Computed values

Formula  Space group  System  Method  Remark  Pair interaction energy E_int (negative values indicate attraction) [eV]
sodium magnesium silver oxide (Na5MgAg2O4)  C2  well-separated dopants  DFT-PBE  doubtful: it includes the strain energy of another functional's geometry  0.107
Y4Sc2In2SN7  Cm  two dopants in close proximity  DFT-PBEsol  doubtful  -0.566
Al5GeH18  C2  far pair  DFT-PBE  doubtful: it includes the strain energy of another functional's geometry  -0.497
Li8I7Br  I4/mmm  far pair  DFT-PBEsol  -  0.018
Zr4Nb2CN5  P3m1  far pair  LDA (VWN)  doubtful: it includes the strain energy of another functional's geometry  -0.450